First-principles data

compound  system  theory  remark  binding energy per atom relative to free atoms (positive = bound) [eV]
Sn4 cluster on H-terminated Si(111) (one H per top Si atom)  lowest-energy structure found, unreacted with the surface  rev-vdW-DF2  the same calculation in r2SCAN+rVV10 missed its lab check; rests on an intact structure that is metastable against reacting with the surface; the program warned about an electronic state; the flat form isn't level  2.43